Simulation summary

[r2SCAN meta-GGA] LaIn(AsO4)2 (I-4) (remark: signs depend on the cell's orientation): electronic part of the linear electro-optic coefficient r63 = 0.05 pm/V, electronic part of the linear electro-optic coefficient r13 = 0.09 pm/V, electronic part of the linear electro-optic coefficient r41 = 0.05 pm/V, electronic part of the linear electro-optic coefficient r51 = 0.09 pm/V
[r2SCAN + spin-orbit coupling] monoclinic Bi₂ZnTiO₆ (Cm): intrinsic electrical conductivity divided by the relaxation time at 900 K = 0.0010 ×10¹⁸ per Ω m s